1. hexagonal nickel carbide [P6322]: DFT (PBEsol) DOS within ~0.4 eV of EF 0.690 states/eV per atom
2. orthorhombic NiMnCo2Fe4 [Pmmm], superlattice period 1 + 1: DFT (PBEsol) (remark: doubtful) DOS within ~0.4 eV of EF 1.200 states/eV per atom, spin polarization around the Fermi energy -13.12 %, largest local spin magnetic moment μ_spin 2.420 μB
3. orthorhombic VZrCN [Pmma]: hybrid DFT (HSE06) DOS within ~0.4 eV of EF 0.325 states/eV per atom
4. Heusler AlCo2Nb: DFT (PBEsol) formation energy -0.44 eV/atom
5. orthorhombic InAu [Pnma]: DFT (LDA) DOS within ~0.4 eV of EF 0.317 states/eV per atom
6. orthorhombic PtSr3Ba2 [Immm]: DFT (r2SCAN) DOS within ~0.4 eV of EF 0.943 states/eV per atom
7. GaTeSiAs, freestanding sheet, 2L, θ = 180°, Te atop Si: rev-vdW-DF2 (remark: doubtful) ionization potential (IP) 5.41 eV
8. tetragonal GaNbZr [P4/nmm]: DFT (PBEsol) formation energy -0.47 eV/atom
9. Ta5Cu [P4/mmm]: PET-OMAD-S (machine-learned potential) V/N 16.7 A^3/atom
10. tetragonal Fe4Mn2SiGe [P4/mmm], superlattice period 2 + 2: PET-OMat-S (machine-learned potential) V/N 11.9 A^3/atom
11. tetragonal dinickel boride [I4/mcm]: PBEsol+DMFT maximum dynamically screened moment of a d shell in the paramagnetic state 0.069 μB, maximum instantaneous local moment of a d shell 1.040 μB, QP mass enhancement 1.360
12. tetragonal Pt2Pd2V [P4/n], superlattice period 2 + 2: MS-B86bl DOS within ~0.4 eV of EF 1.066 states/eV per atom